{"formula": "triclinic K₂TlWBr₈", "sg": "P-1, no. 2", "xc": "r²SCAN+U+rVV10 shifted to the HSE06 gap", "photon energy at which the direct absorption coefficient reaches 10 μm⁻¹ [eV]": 2.00}
{"formula": "orthorhombic chromium sulfur bromide", "sg": "Pmmn, no. 59", "xc": "r²SCAN+rVV10 shifted to the HSE06 gap", "photon energy at which the direct absorption coefficient reaches 10 μm⁻¹ [eV]": 2.29, "α at 589 nm (direct transitions only) [per μm]": 8.4}
{"formula": "tetragonal Rb₂FeIF₆", "sg": "I4/mmm, no. 139", "xc": "r²SCAN+U shifted to the HSE06 gap", "photon energy at which the direct absorption coefficient reaches 10 μm⁻¹ [eV]": 5.24}
{"formula": "RaFeTeO6", "sg": "P312", "xc": "r²SCAN+U shifted to the HSE06 gap", "photon energy at which the direct absorption coefficient reaches 10 μm⁻¹ [eV]": 1.82, "α at 589 nm (direct transitions only) [per μm]": 8.4}
{"formula": "PbTe2", "sg": "Pnnm", "xc": "r²SCAN+rVV10 shifted to the HSE06 gap", "photon energy at which the direct absorption coefficient reaches 10 μm⁻¹ [eV]": 1.13}
{"formula": "monoclinic C₁₆H₁₂I₂N₄", "sg": "P2₁/c, no. 14", "xc": "r²SCAN+rVV10 shifted to the HSE06 gap", "photon energy at which the direct absorption coefficient reaches 10 μm⁻¹ [eV]": 3.60}
{"formula": "hexagonal FrNpSe₂", "sg": "P6₃/mmc, no. 194", "xc": "r²SCAN+rVV10 shifted to the HSE06 gap", "photon energy at which the direct absorption coefficient reaches 10 μm⁻¹ [eV]": 2.09}
{"formula": "triclinic Ce₃CI₅", "sg": "P-1, no. 2", "xc": "r²SCAN+U shifted to the HSE06 gap", "photon energy at which the direct absorption coefficient reaches 10 μm⁻¹ [eV]": 1.64}
{"formula": "NaGaSbH", "sg": "P3m1", "xc": "r²SCAN shifted to the HSE06 gap", "photon energy at which the direct absorption coefficient reaches 10 μm⁻¹ [eV]": 2.62}
{"formula": "C30H36Br2N2O4", "sg": "P-1", "xc": "r²SCAN+rVV10 shifted to the HSE06 gap", "photon energy at which the direct absorption coefficient reaches 10 μm⁻¹ [eV]": 3.03}
{"formula": "monoclinic CsPuGeS₃", "sg": "P2₁/m, no. 11", "xc": "r²SCAN+rVV10 shifted to the HSE06 gap", "photon energy at which the direct absorption coefficient reaches 10 μm⁻¹ [eV]": 2.53}
{"formula": "Ra2CuMn(P2O7)2", "sg": "P1", "xc": "r²SCAN+U shifted to the HSE06 gap", "photon energy at which the direct absorption coefficient reaches 10 μm⁻¹ [eV]": 5.09}